SnCO₂Cl [C2/m] was studied in r2SCAN (remark: doubtful), where its mean electron mass equals 5.14 electron masses.

Li₆Cl₂IBr₃ [P1] was studied in PBEsol, where its mean electron mass equals 0.42 electron masses.

AgLi₄NBr₂ [R3̄m] was studied in r2SCAN+D4, where its mean electron mass equals 0.30 electron masses.

Within r2SCAN, KZnHgGaSe₄ [I4̄] is found to have a mean electron mass of 0.14 electron masses.

Within AM05, Cd₂Mg₅Se₇ [R3m] is found to have a mean electron mass of 0.16 electron masses.

Within PBEsol, SrCa5Te6 [C2/m] (remark: doubtful) is found to have a mean electron mass of 0.34 electron masses.

SrCaTe₆ [P4̄] was studied in r2SCAN, where its mean electron mass equals 0.32 electron masses.

KNa₂AsO₄ [I4̄2m] was studied in PBEsol, where its mean electron mass equals 0.45 electron masses.